With DFT (r2SCAN), we obtain for anatase TiO2 (space group I41/amd) (-1.5% biaxial strain in the (100) plane) a calculated E_gap of 2.51 eV. In experiments on unstrained TiO2 (anatase, I41/amd), the band gap is 3.2 eV (bulk).

With DFT (LDA), we obtain for tetragonal Sn₅S₂SeTe₂ (space group I4mm) (at 3 GPa) (remark: doubtful: the gap is so narrow that the bands may be crossed or inverted) a calculated E_gap of 0.07 eV.

Calculations on CaF2-type chromium(IV) oxide with DFT (r2SCAN) yield a calculated E_gap of 0.74 eV.

Calculations on monoclinic La₂YLuO₆ (space group Pm) (ε_[010] = -3.6%, uniaxial) with HSE06@PBE yield a calculated E_gap of 5.79 eV.

Calculations on an isolated sheet of Ge₂WCrTe₆ (strained +1.2% along both in-plane axes) with DFT (PBEsol) yield a calculated E_gap of 0.00 eV.

With DFT (PBEsol), we obtain for trigonal GaIn₂N₃ (space group P3̄m1) a calculated E_gap of 0.16 eV.

With LAK, we obtain for a sheet of ZrSnS2Se2 a calculated E_gap of 0.00 eV.

With HSE06@PBE, we obtain for monoclinic NaHSO₄ (sodium acid sulfate) (space group P2₁/c) (applied [100]–[010] shear of +1.2%) a calculated E_gap of 7.79 eV.

With hybrid DFT (HSE06), we obtain for tetragonal BaLaScO₄ (space group I4mm) a calculated E_gap of 4.42 eV.

Calculations on orthorhombic InAlPAs (space group Pmm2) with SCAN yield a calculated E_gap of 1.45 eV.

Calculations on kochkarite (PbBi₄Te₇) (at 4 GPa) with B3LYP (remark: doubtful: the step to a band edge, which was taken from another method's bands, may not hold here) yield a calculated E_gap of 0.95 eV. Experimentally, PbBi4Te7 (P-3m1) at ambient pressure has a band gap of 0.2 eV.

Calculations on monoclinic PbSiO₄ (space group P2₁) with DFT (PBE) yield a calculated E_gap of 1.09 eV.

Calculations on trigonal Mg₂ZnO₃ (space group P3̄m1) (ε_[0001] = +1.6%, uniaxial) with AM05+U yield a calculated E_gap of 3.49 eV.

Calculations on an isolated sheet of SnMoS₂Se₂ with hybrid DFT (HSE06) yield a calculated E_gap of 0.00 eV.

With DFT (LDA), we obtain for monoclinic Ge₈SSe₇ (space group Cm) a calculated E_gap of 0.66 eV.

Calculations on Cu3Ti4O12 (space group Im-3) with DFT (r2SCAN) yield a calculated E_gap of 0.00 eV.